Simulation summary

Task: estimate the r2SCAN+D4 result for Mg2PN3 (Cmc21).
Answer: minimum optical phonon frequency ω_min at the Γ point (imaginary modes negative) 242.5 cm-1, mean clamped-ion dielectric constant 3.961 and static refractive index n(0) averaged over directions 1.990

Task: estimate the rev-vdW-DF2 result for h-BN (at 8 GPa).
Answer: minimum optical phonon frequency ω_min at the Γ point (imaginary modes negative) 88.48 cm-1, directionally averaged lattice thermal conductivity κL at room temperature 351.4 W m-1 K-1, 300 K lattice thermal conductivity (LTC) transverse to the c axis 508.9 W m-1 K-1, phonon thermal conductivity along the c-axis at room temperature 36.43 W m-1 K-1 and lattice thermal conductivity (κxx + κyy + κzz)/3 at room temperature with one isotope per element 408.4 W m-1 K-1
When BN (hexagonal, P63/mmc) at ambient pressure is measured, the thermal conductivity is 400 W/(m K) (in the basal plane) and the thermal conductivity is 3 W/(m K) (along c, approximate value). When BN (α (hexagonal), P63/mmc) at ambient pressure is measured, the thermal conductivity is 20 W/(m K) (ceramic).

Q: What does hybrid DFT (HSE06) give for rhombohedral BeHg2Te5Zn2 (R3m, rhombohedral)?
A: The calculated band-gap energy is 1.13 eV.

Q: What does rVV10 give for rhombohedral STeV (R-3m, rhombohedral)?
A: The minimum optical phonon frequency ω_min at the Γ point (imaginary modes negative) is 24.10 cm-1.